{"formula": "Sb2Te2S", "sg": "R-3m", "xc": "r²SCAN+rVV10", "G [GPa]": 20, "modulus of elasticity [GPa]": 49}